DFT results

We ran r2SCAN with spin-orbit coupling on rhombohedral B6C in R-3m and found that its E_inv (r2SCAN, negative for inverted bands) is 0.00 eV.